Calculated properties

crystal & symmetry & functional & volume [Å^3/atom] \\
\hline
TiNiCu & I4mm & r²SCAN & 12.6 \\
CdHgGd & P6₃/mmc, hexagonal & GGA-PBE & 25.0 \\
TiKF₄ & Immm, orthorhombic & r²SCAN+U & 17.4 \\
IrMgGe & Pnma, orthorhombic & r²SCAN & 16.3 \\
Y₂Er₆Se₇ & Fm-3m, cubic & r²SCAN & 24.2 \\
MnCoBa₂O₆ & C2/m, monoclinic & r²SCAN+U & 12.8 \\
Lu₄Sr₃O₉ & C2/m, monoclinic & HSE06 & 14.6 \\
Ag₂RaGeS₄ & I-42m, tetragonal & r²SCAN & 24.5 \\